DFT results

HISS run on TiPd2 (I4/mmm), Ir substituting for Pd, 1 in 18 finished: density of states within about 0.4 eV of the Fermi level = 0.430 states/eV per atom
optB88-vdW run on Mn2Y3Ge7 (Cmmm, no. 65), Si substituting for Ge (site 2 of 4), 14.3% Si finished: density of states within about 0.4 eV of the Fermi level = 0.594 states/eV per atom
HSE12s run on SnAu2Ba2As (P-6m2, no. 187), Ge substituting for As, 1 in 4 finished: density of states within about 0.4 eV of the Fermi level = 0.467 states/eV per atom
BEEF-vdW run on Cu2Co5V (I4/mmm, no. 139) (remark: doubtful) finished: density of states within about 0.4 eV of the Fermi level = 1.212 states/eV per atom, spin polarisation near the Fermi level = -54.46 %, largest spin moment on one atom = 1.345 μB
rev-vdW-DF2 run on Sc6SbAs3S2 (P-1) finished: density of states within about 0.4 eV of the Fermi level = 0.347 states/eV per atom
GGA-PBEsol run on CaFeNiSi2 (I-4m2) finished: density of states within about 0.4 eV of the Fermi level = 0.585 states/eV per atom
WC run on In12ScSr3 (P4/mmm, no. 123), neutral Sr vacancy (site 2 of 2), 32-atom cell finished: density of states within about 0.4 eV of the Fermi level = 0.540 states/eV per atom
LDA run on Sn8Ge4PbSi3 (Pm) finished: density of states within about 0.4 eV of the Fermi level = 0.129 states/eV per atom